Computed values

monoclinic Mg2Cd2Te3Se (space group No. 5), F_Te, site 2a: 0 0.26 0 by HSE06 -> (+1/-1) transition level above the valence band 1.75 eV, (+1/-1) transition level below the conduction band 0.57 eV
orthorhombic BaY2O4 (barium yttrium oxide) (space group No. 62), Y_i by HSE06 (remark: further charges may be stable) -> (+3/+2) triple donor level above the valence band 4.43 eV, (+3/+2) triple donor level below the conduction band 0.42 eV, (+2/+1) double donor level above the valence band 4.47 eV, (+2/+1) double donor level below the conduction band 0.37 eV
ScI3 (space group R-3), Se on I's site by r²SCAN+rVV10 with HSE06 band edges -> (+1/0) donor level above the valence band 0.49 eV, (+1/0) donor level below the conduction band 2.55 eV, (0/-1) acceptor level above the valence band 0.89 eV, (0/-1) acceptor level below the conduction band 2.15 eV
orthorhombic ZnSO4 (zinc sulfate) (space group No. 62), C_O, Wyckoff 8d, x = 0.12, y = 0.07, z = 0.33 by DD-RSH-CAM (remark: By its imaginary polar vibration the perfect crystal would distort at 0 K, and these numbers are for the undistorted form) -> (+2/+1) double donor level above the valence band 4.63 eV, (+2/+1) double donor level below the conduction band 4.27 eV, (+1/0) donor level above the valence band 4.84 eV, (+1/0) donor level below the conduction band 4.06 eV, (0/-2) transition level above the valence band 5.49 eV, (0/-2) transition level below the conduction band 3.40 eV
orthorhombic SrCaMgSbAs (space group No. 36), Li_Mg by r²SCAN+rVV10 with HSE06 band edges -> (0/-1) acceptor level above the valence band 0.05 eV, (0/-1) acceptor level below the conduction band 1.51 eV
La(CN2)Cl (space group P21/m), La vacancy by HSE06 (remark: further charges may be stable) -> (+1/-1) transition level above the valence band 0.68 eV, (+1/-1) transition level below the conduction band 3.98 eV, (-1/-3) transition level above the valence band 1.49 eV, (-1/-3) transition level below the conduction band 3.17 eV
monoclinic MgZn7O8 (space group No. 8), Al_Zn, site 2a: 0.58 0 0.67 by DD-RSH-CAM -> (+1/0) donor level above the valence band 4.33 eV, (+1/0) donor level below the conduction band 0.04 eV
monoclinic Cu2CdSnTeSe3 (space group No. 8), Mg_Cu by HSE06 -> (+1/0) donor level above the valence band 0.60 eV, (+1/0) donor level below the conduction band 0.00 eV